compound; space group; case; theory; remark; ΔHf [eV atom⁻¹]; experiment
MgPbZn3S5; R3m; -; DFT-LDA; -; -0.86; -
Ga5PAs4; Cm; -; PET-OMat-S+D3(BJ) (machine-learned potential); -; -0.31; -
AlTaO4; Cmmm; -; WC; -; -2.93; -
SbGaSeTe2; R3m; -; DFT-LDA; doubtful: it includes the strain energy of another functional's geometry; -0.20; -
H2O; Cmc21; -; DFT-LDA; -; -1.38; H2O (ice, P63/mmc): formation enthalpy -292.72 kJ/mol (298 K)
Sr3SnTiO7; I4mm; -; DFT (PBEsol); -; -2.82; -
ZrNiSi2; P4/mmm; -; PET-OMat-S (machine-learned potential); -; -0.48; -
In2PAs; Pm; Pm order with 44% unlike pairs; PBE+D3(BJ); doubtful: it includes the strain energy of another functional's geometry; -0.16; -
IrTiSr2S6; I4/m; -; PW91; -; -1.33; -
fluorite-type Ga2Pt; -; -; DFT (PBEsol); -; -0.56; -
ZnFe2Dy2; Fdd2; -; DFT (PBE); -; -0.03; -
Pt2LaGeSi; Pmm2; -; DFT (PBEsol); -; -1.08; -
antifluorite Ir2P; -; -; AM05; -; -0.45; -
Fe2Hg2OF6; Fd-3m; -; PBE+U; -; -2.02; -
MnBaSb2; I4/mmm; -; DFT (PBE); not the ground state; -0.47; -
CaK2H2Br2; P4/mmm; -; SevenNet-0+D3(BJ) (machine-learned potential); -; -1.29; -
RuTiBa2O6; P4/mmm; -; DFT (PBE); -; -2.42; -
AlScO3; Cc; -; r2SCAN+rVV10; doubtful: it includes the strain energy of another functional's geometry; -3.50; -
Ti2Hf2C3N; R-3m; -; DFT (PBE); -; -1.16; -
MoW2GeSi5; I4mm; -; PET-MAD-S 1.6 (machine-learned potential); -; -0.29; -
Sn3N4; P31c; -; PBE+D3; doubtful: it includes the strain energy of another functional's geometry; 0.45; -
Sn4S2TeSe; Pm; -; DFT-LDA; doubtful: it includes the strain energy of another functional's geometry; -0.39; -
HfO2; P3121; -; revPBE; doubtful: it includes the strain energy of another functional's geometry; -3.18; HfO2 (monoclinic, P21/c): formation enthalpy -1144.7 kJ/mol (298 K)
Fe2BiTiO6; R3; -; revPBE; doubtful: it includes the strain energy of another functional's geometry; -1.55; -
Au2Pt; P63/mmc; -; DFT (PBE); doubtful: it includes the strain energy of another functional's geometry; 0.17; -
Y2GeSiO7; Cm; -; DFT (PBEsol); -; -3.02; -
Pt3N; P6322; -; r2SCAN meta-GGA; -; 0.69; -
RuWSi; F-43m; -; DFT (PBEsol); -; -0.18; -
MgCsCl3; R-3m; -; MACE-MPA-0 (machine-learned potential); -; -2.07; -
FeSe; P4/nmm; -; DFT-LDA; doubtful; -0.25; formation enthalpy -75.3 kJ/mol (298 K)
CoLiF4; P21/c; ferromagnetic configuration; DFT (PBE); -; -2.16; -
GaNaOS; P3m1; -; DFT (PBEsol); -; -0.94; -